{"formula": "RuNiGe2", "sg": "P4/mmm", "case": "using the RuNiSi2 cell parameters", "xc": "GGA-PBEsol", "near-Fermi-level density of states (DOS, window half-width ≈ 0.2 eV) [states/eV per atom]": 0.398, "mean Fermi velocity ⟨vF⟩ [10⁵ m/s]": 4.912, "direction-averaged Drude plasma frequency [eV]": 5.643, "ωp (basal plane) [eV]": 6.056, "intraband plasma frequency ωp (E ∥ c) [eV]": 4.710, "product of resistivity and electron mean free path, averaged over directions [10⁻¹⁶ Ω m²]": 10.71}